When the reaction O-H* + Mo(NtBu)2(NMe2)2 → O-Mo(NtBu)2(NMe2)* + HNMe2 (Mo(NtBu)2(NMe2)2 = bis(tert-butylimido)bis(dimethylamido)molybdenum) at a full inhibitor layer of (dimethylamino)trimethylsilane (bound by SiMe3(NMe2) + H* → SiC3H9* + C2H7N; 2.8 per nm²) on a-SiO2 slab with 4.1 surface OH per nm² (1.45 nm² surface unit cell) is calculated with HSE06-D3(BJ)//r2SCAN+rVV10 (remark: not checked against measurements; one patch of a glass that a learned potential made; the slab has a lower form), the ETS − E(separated reactants) is 1.57 eV, the Ea from the adsorbed state is 2.30 eV, the ΔE, separated reactants → adsorbed products is 1.56 eV and the ΔE, separated reactants → separated products is 0.95 eV.